hybrid DFT (HSE06) run on Tl2MnSnTe4 [I-42m, no. 121] (remark: not the ground state) finished: largest single-site spin moment (m_max) = 4.649 μ_B
hybrid DFT (HSE06) run on double perovskite La2ZnIrO6 (010) surface, t_film = 11.5 Å (remark: doubtful: two programs disagree under PBEsol) finished: largest single-site spin moment (m_max) = 0.566 μ_B
DFT (r2SCAN) run on wurtzite-derived BeSiN2, Re_Si, 1 out of 8 (remark: doubtful: two programs disagree under PBEsol) finished: largest single-site spin moment (m_max) = 0.486 μ_B
DFT-PBEsol run on ZnCr2GeO6 [R3, no. 146] finished: largest single-site spin moment (m_max) = 2.559 μ_B